{"compound": "the reaction CHCCHCHCC* → CCHCHCC* + CH* on Ru(10-11)", "method": "harmonic transition-state theory on r²SCAN+rVV10//rev-vdW-DF2", "remark": "the same calculation in rev-vdW-DF2 missed its lab check on barriers", "log10 of the forward rate coefficient in s⁻¹ at 200 °C": 3.3, "log10 of the forward rate coefficient in s⁻¹ at 300 °C": 5.1, "log10 of the forward rate coefficient in s⁻¹ at 400 °C": 6.5, "300 °C reverse rate constant per site at unit coverages, log10(k/s⁻¹)": -1.0}
{"compound": "clean a-InGaZnO4 slab", "system": "F atom (bonded to Zn and Ga of the surface) of reacted CF2 (split into CF (on Ga and O) and F (on Ga and Zn)), adsorption density 0.86 nm⁻²", "method": "PBEsol ΔSCF on r²SCAN+rVV10 geometries", "remark": "its lab check passed, but had no case like this; one small patch, and a learned potential made the glass; other products may be lower", "F 1s binding energy (referenced to the vacuum level of the adsorbate-free surface, calibrated to one measured line) [eV]": 690.14}
{"compound": "gaseous SnMe3(CH2Ph)⁺", "system": "doublet, cation of: (benzyl)trimethyltin", "method": "ωB97X-D3(BJ)", "shortest Sn–C bond length (central atom to ligand) [Å]": 2.111, "longest centre–ligand distance r_max(Sn–C) [Å]": 2.379, "smallest angle between two Sn–C bonds at the same Sn atom [°]": 96, "widest C–Sn–C angle [°]": 117}
{"compound": "β-Si3N4(0001) surface with OH and NH densities of 6.0 and 6.0 nm⁻², respectively", "system": "reaction O-H* + Mo(NtBu)2(NMe2)2 → O-Mo(NtBu)(NHtBu)(NMe2)2* (Mo(NtBu)2(NMe2)2 = bis(tert-butylimido)bis(dimethylamido)molybdenum), surface cell area 1.50 nm², p = 10 Pa", "method": "transition-state theory on rev-vdW-DF2//r²SCAN+rVV10", "remark": "this method missed its lab check on sticking probabilities; a lower path may exist; the slab has a lower form; with estimated vibrations", "log10 of the surface reaction rate constant relative to the adsorbed state, k in s⁻¹, T = 250 °C": 6.2}
{"compound": "the gas-phase reaction Sb(SiMe3)3 + HF → Sb(SiMe3)2F + SiHMe3", "method": "PBE0-D3(BJ)", "imaginary frequency of the transition state (absolute value) [1/cm]": 869, "internuclear distance of the partially broken F-H bond in the activated complex [Å]": 1.465, "internuclear distance of the partially broken Sb-Si bond in the activated complex [Å]": 3.033, "forming Si-H bond length in the transition state [Å]": 1.660, "forming Sb-F bond length in the transition state [Å]": 2.462}
{"compound": "a-SiO2 (F coverage: 4.1 nm⁻²)", "system": "reaction aniline → NHPh* + H* (by N-H scission, opening one of the surface's Si-O bonds), surface cell area 1.45 nm², p = 10 Pa", "method": "transition-state theory on ωB97M-V//r²SCAN+rVV10", "remark": "r2SCAN+rVV10 missed its lab check on sticking probabilities; one patch of a glass that a learned potential made; the product can fall back, so it assumes a further step that takes 1 s; the slab has a lower form; with estimated vibrations", "log10(net TOF / s⁻¹) at 150 °C, without competing reactions": -10.2, "log10(net TOF / s⁻¹) at 250 °C, without competing reactions": -10.9, "log10(net TOF / s⁻¹) at 350 °C, without competing reactions": -11.5, "log10(net TOF / s⁻¹) at 450 °C, without competing reactions": -11.8}
{"compound": "gas-phase dissociation Hf(OiPr)4⁻ → Hf(OiPr)3⁻ + OiPr", "method": "ωB97M-V//ωB97X-D3(BJ)", "remark": "not checked against measurements; the ion is at best metastable", "energy change on dissociation at 0 K [eV]": 4.21}
{"compound": "reaction Ti(CH3CH(CH3)OH)(CH3CH(CH3)O)N* → Ti(CH3CH(CH3)O)N* + CH3CH(CH3)OH* on N/Ti-terminated TiN(100)", "method": "optB88-vdW//rev-vdW-DF2", "remark": "this method puts whole depositions too far uphill", "reaction energy for separately adsorbed reactants and products [eV]": 0.79}